According to r2SCAN meta-GGA, NaCuNiSe2 (Cm) has an average distance from the Ni site to its 7 nearest neighbors of 2.531 Å.